Simulation summary

rSCAN predicts that Ga4TeSeS2 in P3m1 (remark: doubtful: it includes the strain energy of another functional's geometry) has a formation energy of -0.63 eV per atom.

r²SCAN+rVV10 predicts that Ge2SbGaTe5 in P3m1 (remark: doubtful: it includes the strain energy of another functional's geometry) has a formation energy of -0.10 eV per atom.

r2SCAN gives Mn2AlGa2 in Cmmm (remark: doubtful: it includes the strain energy of another functional's geometry) a formation energy of -0.13 eV per atom.

PBEsol predicts that Y3Al5N8 in Cm has a formation energy of -1.38 eV per atom.

MACE-MPA-0 (machine-learned potential) gives CsYOS in Pmm2 a formation energy of -2.10 eV per atom.

PBEsol predicts that GaAl2AsSb2 in Imm2 has a formation energy of -0.18 eV per atom.

MACE-MPA-0+D3(BJ) (machine-learned potential) predicts that Mg2BrCl3 in C2/m has a formation energy of -2.02 eV per atom.

PBEsol gives Ta3ZrC4 in Cmmm a formation energy of -0.76 eV per atom.

PBE gives NiCuIn in P3m1 (remark: doubtful: it includes the strain energy of another functional's geometry) a formation energy of 0.03 eV per atom.

PBEsol gives VWN2 in P3m1 a formation energy of -0.64 eV per atom.

MACE-MPA-0 (machine-learned potential) gives LuAlO3 in C2/m a formation energy of -3.38 eV per atom.

PBE+U predicts that Mn4InFeO7 in P63/mmc has a formation energy of -1.91 eV per atom.

PET-MAD-S 1.6 (machine-learned potential) predicts that AlB5N6 in R32 (remark: doubtful: it includes the strain energy of another functional's geometry) has a formation energy of -1.21 eV per atom.

PBEsol predicts that WNbS4 in P-6m2 (remark: doubtful: it includes the strain energy of another functional's geometry) has a formation energy of -1.01 eV per atom.

revPBE gives MgY2NiAu in Cmmm a formation energy of -0.57 eV per atom.

r²SCAN+D3(BJ) gives LiAsO2 in P3m1 a formation energy of -1.43 eV per atom.